Simulation summary

orthorhombic Y4Ni3PdAs4 in Pmm2
functional: SevenNet-l3i5 (machine-learned potential)
remark: doubtful: the cell and its end members may not have kept one structure
formation energy referenced to the Pnma phases of YPdAs and YNiAs: 14.03 meV per atom